DFT results

hydrogenated amorphous silicon carbonitride (a-SiCN:H, 39 at.% H, Si36N22C28H54 cell), reaction Si-CH3 + HF → Si-F + CH4 of one molecule with one Si-CH3 bond, attack at the Si of one SiN2C2 unit, 1.86 Å bond picked for low saddle-point energy, leaving C attached to 3 H and 1 Si at 110°, 111° and 112° to this bond; r2SCAN+rVV10 (remark: this method missed its lab check on reaction energies; the glass is a bond-switching model); E_products − E_reactants (free molecule and empty glass as reactants, byproduct removed to the gas phase) -1.56 eV
solid Rh(C16H27)(C2H4)2 (C16H27 has SMILES Cc1c(C(C)C)c(C(C)C)[c-](C)c1C(C)C), molecular crystal, space group P21/c, 4 formula units per primitive cell; rev-vdW-DF2 (remark: this method missed its lab check on differences between like compounds; this functional's sublimation energies depend on the pseudopotentials); sublimation energy at 0 K without ZPE 115.4 kJ/mol; heat of sublimation at 298 K (approximated as static energy − 2RT) 110.4 kJ/mol; intermolecular cohesive energy (molecules fixed in their crystal conformation) 120.9 kJ/mol; molecular relaxation energy (gas-phase minimum minus isolated molecule at its crystal geometry) -5.5 kJ/mol
clean Cu(111), reaction acetone → C3H5O* + H* (by C-H scission), 0.88 nm² supercell, gas pressure 10 Pa; transition-state theory on r2SCAN+rVV10 (remark: this method missed its lab check on sticking probabilities); activation energy for reaction out of the adsorbed state from the Arrhenius equation at 250 °C 0.72 eV; log10 of the pre-exponential factor for the reaction from the adsorbed state in s⁻¹ at 250 °C 11.4; log10 of the rate constant from the adsorbed state in s⁻¹ at 250 °C 4.5; log k_b (base 10, backward reaction, s⁻¹) at 250 °C 5.5; lg of the reactive collision probability at the surface at 250 °C -6.2
elemental silicon, substitutional B impurity complexed with the Fe interstitial, charge 0, spin 3/2, about C3v symmetry, nucleus: Si with 4 Si at 2.36 to 2.39 Å and 1 Fe at 2.81 Å, 2.81 Å from the atom with the most spin, mean of 3 alike; r2SCAN on HSE06 geometries; atomic spin population (Voronoi partitioning) -0.016 electrons
the reaction Ti(NH)Br4* → TiBr4* + NH* on N/Ti-terminated TiN(100); r2SCAN+rVV10//rev-vdW-DF2 (remark: this method puts whole depositions too far uphill); reaction energy at infinite separation of the adsorbed species 0.34 eV
ZrF4 (β polymorph), (100) surface, reaction ZrCl4* → Zr vacancy + ZrCl4(g) at a top Zr atom (originally bonded to 6 F), 1.54 nm^2 surface supercell; r2SCAN+rVV10 (remark: not checked against measurements; a state may be metastable); energy required for desorption of the etch product 2.24 eV
bare RuAl(110), O atom (bonded to C, and to Ru of the surface; one of 3 alike) of intact adsorbed tricarbonyl(2,3-dimethylbutadiene)ruthenium, coverage 1.00 per nm²; RPBE ΔSCF on r2SCAN+rVV10 geometries (remark: not checked against measurements; at best metastable, as a reacted form is lower); O 1s XPS chemical shift with respect to O bound to C in gas-phase Ru(DMBD)(CO)3, aligned to the vacuum level by adding the adsorbate-free surface's work function -3.44 eV
a-In-Zn-O (cation ratio In:Zn = 1:2), O atom (neighbours Zn at 1.90 Å (which has 4 O), Zn at 1.98 Å (3 O), Zn at 2.01 Å (4 O), In at 2.36 Å (6 O); 3.77 Å from the defect) at an O vacancy holding one H (charge 0; as H on metal; the missing O was bonded to 1 In and 3 Zn; nearest metals Zn at 2.0 Å, Zn at 2.2 Å, Zn at 2.3 Å, In at 2.4 Å and Zn at 2.7 Å); DFT (r2SCAN) (remark: not checked against measurements; a learned potential made the glass; it may ionize in a larger cell; this form is never the stable one in HSE06); isotropic hyperfine interaction constant of the ¹⁷O nucleus -56.5 MHz; ¹⁷O hyperfine principal value (smallest in magnitude) -43.9 MHz; intermediate-magnitude principal value of the ¹⁷O hyperfine tensor -44.1 MHz; ¹⁷O HFC tensor principal value of greatest magnitude -81.5 MHz
hydroxyl-covered monoclinic ZrO2(-111) with a bridging OH density of 4.5 × 10¹⁴ cm⁻², surface O atom (bonded to 3 Zr, and to Si of the adsorbate; 0.8 Å below the adsorbate-free surface's top heavy atom) beside reacted SiHCl3 (split into Cl2HSi (on O and Zr) and Cl (on Zr)), at a coverage of 0.75/nm²; HSE06 ΔSCF on r2SCAN+rVV10 geometries (remark: its lab check passed, but had no case like this; other products may be lower); O 1s BE (vs. E_vac of the adsorbate-free surface, one-point calibration to experiment) 535.37 eV; oxygen 1s core-electron binding energy shift (ΔCEBE) from the same level in the substrate 0.73 eV
α-cristobalite SiO2(101) with 4.9 single silanols per nm², band of the O-H stretch of OH bonded to Si (the lower in wavenumber of 2 such; one mode per cell) at the reacting site after the step Hf-O-H* + HfCl4 → Hf-O-HfCl3* + HCl (earlier: HfCl4 binds at O-H and loses Cl as HCl, then H2O replaces the grafted group's Cl with OH, releasing HCl (three times)), 1.6 nm² cell; r2SCAN+rVV10 (remark: the product may have lower forms); average length of the bonds undergoing the stretching vibration 0.966 Å; k_∥ (Cartesian, interatomic, along the bond) 48.2 eV/Å²
underdense amorphous InGaZnO4 of density 5.24 g/cm³, O atom (neighbours Ga at 1.88 Å (which has 4 O), Ga at 1.90 Å (4 O), Zn at 1.98 Å (4 O)), melt-quench model no. 2, without defects, 1 eV smearing, energy calibration from the experimental ZnO peak position; LAK with a full core hole on r2SCAN geometries (remark: such values missed their lab check; a learned potential made the glass); onset energy of the oxygen K-edge NEXAFS spectrum at the 0.25 Mb level 532.20 eV; centroid energy of the O K-edge absorption spectrum between 528 and 548 eV 538.47 eV; X-ray absorption peak energy E_p (O K edge, 1st of 3 peaks) 534.7 eV; energy of the 2nd of 3 peaks in the O K-edge XANES 538.2 eV; photon energy at the 3rd of 3 O K-edge absorption maxima 543.9 eV
HfCl4 adsorbed at a fluorinated α-Al2O3(1-102) surface carrying 8.2 singly coordinated and 8.2 bridging F atoms per nm², molecular adsorption, coverage 0.82 nm⁻²; r2SCAN+rVV10 (remark: partly dissociated, with a bond stretched by over 18%; the surface is metastable, as it has a lower form; at best metastable, as a reacted form is lower in r2SCAN+rVV10; a bond of the surface opens); Bader charge on the adsorbate (net, positive for electron loss) 0.06 e; shift in the local vacuum level above the surface upon adsorption -1.02 eV
the gas-phase dissociative ionization e⁻ + RuCpH(CO)2 → RuH(CO)2 + Cp⁺ + 2 e⁻; PBE0-D3(BJ)//ωB97X-D3(BJ) (remark: not checked against measurements); thermodynamic threshold (T = 0 K) 12.73 eV
dissociation step *Mo(C6H6)(CO)3 → *Mo(CO)3 + *C6H6 on O/Mo(110) with 11.4 O atoms per nm² already on the surface, cell cross-section 1.75 nm^2; r2SCAN+rVV10//rev-vdW-DF2 (remark: the same calculation in rev-vdW-DF2 missed its lab check on clean surfaces' barriers; the layer has a lower arrangement that the search missed; the surface itself rearranges; the layer rearranges into a higher form than its reference, and a lower one may exist; only an estimate, as no saddle converged); transition-state level on the energy profile, with the gas-phase reactant as zero 0.26 eV
gas-phase dissociative electron attachment e⁻ + SiHMe2 → SiMe2 + H⁻; PBE0-D3(BJ)//ωB97X-D3(BJ) (remark: not checked against measurements); thermodynamic threshold (T = 0 K) 2.31 eV
O-site F dopant in amorphous InGaZnO (In/Ga/Zn = 1/3/6), O site with original O–Zn bond lengths of 1.93, 1.98, 2.00 and 2.11 Å, E_F at the CBM, referenced to ½F2 and ½O2; DD-PBE0 (remark: a learned potential made the glass; not checked against measurements; one site in one model); E_f (q = +1) -0.18 eV; E_f (q = -1) 0.11 eV
bare anatase TiO2(101), ordered monolayer of the thiol C8H18S (R-SH → RS* + H*, R = octyl, H* on a surface anion), 2.58 molecules per nm², 1 per cell; optB88-vdW on rev-vdW-DF2 geometries (remark: not checked against measurements; protons moved, so the layer isn't quite the equation's product); per-molecule reaction energy ΔE_r (from the uncoated surface and gaseous reactant, ΔE_r < 0 favorable) -1.72 eV
aluminium arsenide, Ta incorporated on the Al sublattice, neutral defect with 2 unpaired electrons, concentration 1 × 10²⁰ cm⁻³; r2SCAN + T-matrix and Boltzmann transport (remark: this method missed its lab check; leaves out scattering by the defect's spin or reorientation); lattice thermal conductivity κ_L at 300 K for a boundary mean free path of 20 nm 6.98 W/mK; lattice thermal conductivity κ_L at 300 K for a boundary mean free path of 100 nm 13.8 W/mK; lattice thermal conductivity κ_L at 300 K for a boundary mean free path of 1000 nm 21.6 W/mK
reaction CH2C(CH2)NC* → CH2CCH2* + CN* on Ni-terminated δ-Ni2Si(100) (axes b < a < c); optB88-vdW//rev-vdW-DF2 (remark: the same calculation in rev-vdW-DF2 missed its lab check); reaction barrier measured from the adsorbed reactant 1.32 eV
gas-phase reaction SnHBr3 → SnHBr2 + Br; PBE0-D3(BJ); initial-state Sn-Br bond length for the ligand that is lost 2.454 Å; Wiberg-Mayer bond order to the leaving group (total) 0.89; inverse compliance constant of the breaking bond 199 N/m; Q_Bader(L), L = leaving ligand, reactant geometry -0.47 e; electronic dissociation energy with fragments kept at their geometries in the reactant 325 kJ/mol
iridium in No. 225, unsupported (110) film with a thickness of 1.09 nm, made, 8 atomic layers thick, top surface covered by an ordered chlorine overlayer at 9.5 atoms nm⁻², T = 300 K, current ∥ [001]; PBEsol on rescaled r2SCAN geometries (remark: not checked against measurements; functionals differ widely on its moments; the adsorbed atoms are so close that they probably repel and overlap); Sharvin conductance per unit width with E_F shifted by -0.2 eV 12.7 G₀/nm; Sharvin conductance per unit width with E_F shifted by -0.1 eV 13.1 G₀/nm; Sharvin conductance per unit width with E_F shifted by +0.1 eV 15.2 G₀/nm; Sharvin conductance per unit width with E_F shifted by +0.2 eV 15.4 G₀/nm
zinc monoxide, Cu incorporated on the Zn sublattice complexed with a native Zn interstitial, charge +1, atom: O with 1 Cu at 1.84 Å and 4 Zn at 2.03 to 2.24 Å, 1.8 Å from the defect; r2SCAN ΔSCF (remark: such values missed their lab check); E_B(O 1s) − E_B(O 1s, perfect crystal) 0.91 eV; initial-state O 1s binding-energy shift with respect to the pristine crystal 1.10 eV; final-state contribution to the O 1s core-level shift relative to the perfect crystal -0.19 eV
(CH3)2NNH2(ads) → CH3N(CH2)NH2(ads) + H(ads) on the Ru(0001) surface; r2SCAN+rVV10//rev-vdW-DF2 (remark: the same calculation in rev-vdW-DF2 missed its lab check); reaction barrier measured from the adsorbed reactant 0.54 eV; transition-state level on the energy profile, with the gas-phase reactant as zero -1.52 eV
wurtzite AlN with Gd on 8.33% of the cation sites, stress-free, one quasi-random Al44Gd4N48 cell, uniform polarization reversal through the layered hexagonal structure; HSE06 on r2SCAN+rVV10 geometries (remark: 4f levels left out); calculated E_g (at the transition state) 3.85 eV
amorphous In-Ga-Zn-O (In:Ga:Zn = 2:1:1), O atom (bonded to 3 In; to 4 In without the defect; 2.91 Å from the defect) at an O vacancy (charge +2; the missing O was bonded to 2 In and 1 Ga; nearest metals In at 2.3 Å, Ga at 2.4 Å, In at 2.4 Å, In at 2.7 Å and Ga at 3.5 Å); HSE06 on r2SCAN geometries (remark: such values missed their lab check; a learned potential made the glass; includes a lasting rearrangement of the glass); oxygen-17 quadrupolar coupling C_Q 4.25 MHz
an extra Sb atom in fluorosilicate glass (SiOF) with 7% F, charge +1, Fermi level at mid-gap, mean over cells' lowest sites; PBEsol on r2SCAN geometries (remark: not checked against measurements; the glass is a bond-switching model); formation energy with μ_Sb = E(bulk Sb) 3.41 eV; solution energy relative to an isolated Sb atom 0.31 eV
clean W(110), (cyclopentadienyl)tris(dimethylamido)hafnium adsorbed on a full inhibitor layer of hexafluoroacetylacetone (enol) (bound by Hhfac → C5HO2F6* + ½ H2; 2.0 per nm²), less one molecule per cell,, simulation cell cross-section 1.48 nm²; transition-state theory on rev-vdW-DF2//r2SCAN+rVV10 (remark: not checked against measurements; with estimated vibrations); Arrhenius desorption activation energy of the intact molecule at 250 °C 2.41 eV; base-10 logarithm of the rate constant for desorption of the intact molecule in s⁻¹ at 150 °C -4.7; base-10 logarithm of the rate constant for desorption of the intact molecule in s⁻¹ at 250 °C 0.8; base-10 logarithm of the rate constant for desorption of the intact molecule in s⁻¹ at 350 °C 4.5
gaseous IrO2(OH)2, name: dihydroxodioxoiridium; CCSD(T)//ωB97X-D3(BJ) (remark: not checked against measurements); IP_ad 9.20 eV; electron affinity (vertical) 1.93 eV; adiabatic electron affinity (AEA) 3.34 eV; vertical detachment energy (VDE) of the anion 5.37 eV
elemental gallium in No. 63, single-crystalline, (110) top surface, in-plane current with I ⟂ [001], specularity parameter p = 0 at all surfaces; r2SCAN + a Boltzmann size-effect model (remark: the lattice has imaginary phonons at 295 K in one or more functionals); resistivity at 295 K for a film thickness of 5 nm 16.4 micro-ohm cm; resistivity at 295 K for a film thickness of 10 nm 13.5 micro-ohm cm; resistivity at 295 K for a film thickness of 20 nm 11.9 micro-ohm cm
gas-phase reaction TeMePh → TeMe + Ph; a collision-limit estimate on r2SCAN-D4//PBE0-D3(BJ) (remark: not checked against measurements; spin-orbit coupling is treated only roughly); upper bound on log10(k∞/s⁻¹) at 200 °C -8.5; upper bound on log10(k∞/s⁻¹) at 300 °C -3.9; upper bound on log10(k∞/s⁻¹) at 400 °C -0.6
Hf2Pd2In in No. 127; RPBE (remark: not checked against measurements; the lattice has imaginary phonons at 295 K in one or more functionals); ballistic conductance per unit area across the (001) plane 0.677 ×10¹⁵ S/m²; ballistic conductance per unit area across the (100) plane 0.284 ×10¹⁵ S/m²; ballistic conductance per unit area across the (110) plane 0.263 ×10¹⁵ S/m²; ballistic conductance per unit area across the (101) plane 0.630 ×10¹⁵ S/m²; ballistic conductance per unit area across the (111) plane 0.595 ×10¹⁵ S/m²; ballistic conductance per area, mean over all planes 0.443 ×10¹⁵ S/m²
the gas-phase dissociative ionization e⁻ + TeMe(CF3) → Te(CF3) + CH3⁺ + 2 e⁻; PBE0-D3(BJ)//ωB97X-D3(BJ) (remark: not checked against measurements); thermodynamic threshold (T = 0 K) 12.32 eV